HfSnO4 in Cmmm, -0.5% uniaxial strain along [010] by LDA → volume 12.1 Å³ per atom
InAlO3 in R3m, rhombohedral by PBEsol → volume 10.9 Å³ per atom
Mn2SbVO6 in P-1, triclinic by PBE+U → volume 14.3 Å³ per atom
VTaSi2 in Pmmm, orthorhombic by LDA → volume 13.9 Å³ per atom